Calculated properties

Crystal  Symmetry  Theory  States at Fermi level with spin-orbit coupling [per eV per atom]
Fe4PdPt5  P4/mmm  r2SCAN meta-GGA  0.65